Simulation summary

At the PBE+D3(BJ) level, a 2D form of CdCl2 (space group R-3m) (N = 2 layers) shows a VBM depth below vacuum of 7.99 eV.
At the PBEsol level, the (1 1 0) facet of NaKH2 (space group P4/mmm) (thickness t = 10.3 Å) (remark: doubtful: it includes the strain energy of another functional's geometry) shows a specific surface energy of 0.10 J m⁻².
According to LDA, Sn2S3Se (space group Cm) (remark: doubtful) has an orientationally averaged effective hole mass (harmonic average) of 0.572 m₀.
According to r²SCAN, BiSnCuAu (space group P3m1) (remark: doubtful) has an avg. Fermi velocity vF of 8.260 10⁵ m/s.